First-principles data

SiOCH, modeled as methylated amorphous SiO₂ with 2.8 Si-CH₃ and 1.4 OH per nm², reaction OH* + AcOH → OAc* + H2O (AcOH = acetic acid), lateral cell area 1.45 nm², under 10 Pa of gas | transition-state theory on r2SCAN+rVV10 (remark: not checked against measurements; a lower, reacted state exists; one patch of a glass that a learned potential made; the slab may have a lower form) | E_a for desorption of the gaseous product (Arrhenius, 250 °C): 0.28 eV | log10 of the product desorption prefactor in s⁻¹ (250 °C): 15.1 | lg(k_des/s⁻¹) for gaseous product desorption, T = 250 °C: 12.3
TiN(111) covered by a complete O layer continuing the N sublattice, with H on one third of the O atoms, reaction OH* + AcOH → OAc* + H2O (AcOH = acetic acid), lateral cell area 0.93 nm², under 10 Pa of gas | transition-state theory on optB88-vdW//r2SCAN+rVV10 (remark: not checked against measurements) | E_a for desorption of the gaseous product (Arrhenius, 250 °C): 0.68 eV | lg(k_des/s⁻¹) for gaseous product desorption, T = 250 °C: 9.0